Calculations on CuLaCaSe3 in Cmcm with r2SCAN+rVV10 (remark: has imaginary modes) yield a most imaginary phonon frequency of -20 cm-1, a highest phonon frequency of 233 cm-1 and a highest longitudinal phonon frequency at gamma of 233 cm-1.